First-principles data

r2SCAN+rVV10 and HSE06 gives C16H12Cl2CoN8 [P-1] a strongest IR peak position of 2246 1/cm, an intensity of the strongest IR band of 6177 km/mol, a total integrated IR intensity of 9449 km/mol and a frequency of the highest polar LO mode of 3198 1/cm. r2SCAN with spin–orbit coupling predicts that hole transport in Fe3Al2Si4 [Cmcm] (remark: The undoped crystal's own electrons and holes change the coefficient by 10 μV/K or more up to 10²¹ per cm³ at 300 K, up to 10²¹ at 600 K and up to 10²¹ at 900 K, and the second set's often at heavier doping and lower temperature too. Those values hang on the overlap, and on giving electrons and holes the same relaxation time) has a S at carrier concentration 1e+18 cm⁻³ and T = 900 K of 5 μV/K, a S at carrier concentration 1e+19 cm⁻³ and T = 900 K of 5 μV/K, a S at carrier concentration 1e+20 cm⁻³ and T = 900 K of 5 μV/K and a S at carrier concentration 1e+21 cm⁻³ and T = 900 K of 4 μV/K. r2SCAN+rVV10 predicts that ordered Hg0.5Cd0.5Te [R3m] has an average on-site IFC (Hg) of 62 N/m, an average on-site IFC (Cd) of 76 N/m and an average on-site IFC (Te) of 104 N/m. r2SCAN meta-GGA predicts that Cu2Cr3TiS8 [R-3m] (at 600 K) (remark: metallic, and in good metals electrons carry most of the heat; the lattice part leaves out scattering by electrons, so may be too high) has a κ_lat of 4.4 W/m-K, a lattice contribution to thermal conductivity in the isotopically pure limit of 4.4 W/m-K, a lattice thermal conductivity including grain-boundary scattering (100 nm grains) of 2.5 W/m-K, a lattice heat diffusivity of 1.9 mm²/s, an isochoric heat capacity Cv of 2.33 MJ/(m³ K) and a Cv-weighted anharmonic phonon linewidth as % of frequency of 4.3. r2SCAN meta-GGA predicts that Rb2Zr3OF12 [R-3m] has a highest phonon frequency ω_max of 683 1/cm, a zone-center wavenumber νLO of the highest longitudinal mode of 679 1/cm, a DOS-weighted average phonon frequency ωav of 279 1/cm, a TD derived from the average phonon frequency of 535 K, a maximum phonon gap of 48 1/cm and a ZPVE of 51.9 meV per atom. r2SCAN meta-GGA gives B6C [R-3m] a root-mean-square displacement of B along one axis at 298 K of 0.059 angstrom and a root-mean-square displacement of C along one axis at 298 K of 0.056 angstrom. HSE06 hybrid DFT gives RhTaO4 [I41md] an electronic contribution to the dielectric constant of 6.05, a refractive index of 2.46, a birefringence of 0.136, a sub-gap reflectivity R of 0.178 and a high-frequency polarizability α∞ of 10.1 Å³ per formula unit. HSE06 with spin–orbit coupling gives Bi4SiSe7 [P-3m1] an intrinsic Seebeck coefficient at room temperature with DOS scattering of -341 μV/K, an intrinsic Seebeck coefficient at 600 K with DOS scattering of -193 μV/K and an intrinsic Seebeck coefficient at 900 K with DOS scattering of -126 μV/K.